the gas-phase reaction Hf(NMe2)4 + H2O → Hf(NMe2)3(OH) + HNMe2 was studied in ωB97M-V//PBE0-D3(BJ) (remark: not checked against measurements; the reactants first form a complex; the barrier from the reactants' complex may be much higher), where its enthalpy of activation, ΔH‡, at T = 298 K for a single step, with separated reactants as the zero of enthalpy equals -26.7 kJ mol⁻¹, its single-step activation free energy from separated reactants at 298 K and 1 bar equals 22 kJ mol⁻¹, its single-step activation free energy from separated reactants at 500 K and 1 bar equals 55 kJ mol⁻¹ and its single-step activation free energy from separated reactants at 700 K and 1 bar equals 87 kJ mol⁻¹.